Calculated properties

At the DD-r2SCAN level, S on Si's site next to a vacancy of Si in diamond cubic Si [Fd-3m] (net spin 0 μB at charge 0 and 1 μB at charge -1) (remark: the spin is unsure; a lower electronic state was found; such values missed their lab check) shows a relaxation energy (charge 0, from the geometry of charge -1) of 0.22 eV, a Huang Rhys factor (charge 0, from the geometry of charge -1) of 14, an effective phonon energy (charge 0, along the 0/-1 configuration coordinate) of 16 meV, a relaxation energy (charge -1, from the geometry of charge 0) of 0.17 eV, a Huang Rhys factor (charge -1, from the geometry of charge 0) of 14 and an effective phonon energy (charge -1, along the 0/-1 configuration coordinate) of 12 meV.

At the r2SCAN level, W on Hf's site in monoclinic HfO2 [P21/c] (net spin 2 μB at charge -2 and 1 μB at charge -3, in a metastable form at charge -3) (remark: one charge is never the lowest (negative U); the same atoms are lower as another defect; one charge would lose its carrier to a band; from an extrapolated curve; such values missed their lab check) shows a relaxation energy (charge -3, from the geometry of charge -2) of 1.01 eV.

At the DD-r2SCAN level, a H_i-B_Si pair in β-Si3N4 [No. 176] (total magnetization (μB): 1 for q = -1, 0 for q = -2, metastable minimum for q = -2) (remark: one charge is never the lowest (negative U); it has rearranged away from the named sites; the pair isn't bound at some charges; such values missed their lab check) shows a relaxation energy (charge -1, from the geometry of charge -2) of 2.30 eV and a relaxation energy (charge -2, from the geometry of charge -1) of 1.72 eV.

According to DD-r2SCAN, the point defect W_i in 4H-SiC (M_tot = 0 μ_B at q = +2, M_tot = 1 μ_B at q = +1) (remark: such values missed their lab check) has a relaxation energy (charge +2, from the geometry of charge +1) of 0.43 eV, a Huang Rhys factor (charge +2, from the geometry of charge +1) of 15, an effective phonon energy (charge +2, along the +2/+1 configuration coordinate) of 24 meV, a relaxation energy (charge +1, from the geometry of charge +2) of 0.45 eV, a Huang Rhys factor (charge +1, from the geometry of charge +2) of 13 and an effective phonon energy (charge +1, along the +2/+1 configuration coordinate) of 30 meV.

At the HSE06 level, Sb on N's site in wurtzite GaN [P63mc] (net spin 1 μB at charge +3 and 2 μB at charge +2) (remark: the spin is unsure; a lower electronic state was found; such values missed their lab check) shows a relaxation energy (charge +3, from the geometry of charge +2) of 0.70 eV and a relaxation energy (charge +2, from the geometry of charge +3) of 1.96 eV.

According to HSE06, the point defect C_O in α-quartz SiO2 (total magnetization (μB): 1 for q = +1, 2 for q = 0, metastable minimum for q = +1) (remark: one charge is never the lowest (negative U); such values missed their lab check) has a relaxation energy (charge +1, from the geometry of charge 0) of 1.08 eV, a Huang Rhys factor (charge +1, from the geometry of charge 0) of 24, an effective phonon energy (charge +1, along the +1/0 configuration coordinate) of 36 meV, a relaxation energy (charge 0, from the geometry of charge +1) of 1.26 eV, a Huang Rhys factor (charge 0, from the geometry of charge +1) of 25 and an effective phonon energy (charge 0, along the +1/0 configuration coordinate) of 41 meV.

According to HISS, the point defect Sb_Al in α-Al2O3 [No. 167] (M_tot = 0 μ_B at q = 0, M_tot = 1 μ_B at q = -1) (remark: such values missed their lab check) has a relaxation energy (charge 0, from the geometry of charge -1) of 1.84 eV, a Huang Rhys factor (charge 0, from the geometry of charge -1) of 52, an effective phonon energy (charge 0, along the 0/-1 configuration coordinate) of 30 meV, a relaxation energy (charge -1, from the geometry of charge 0) of 2.20 eV, a Huang Rhys factor (charge -1, from the geometry of charge 0) of 71 and an effective phonon energy (charge -1, along the 0/-1 configuration coordinate) of 27 meV.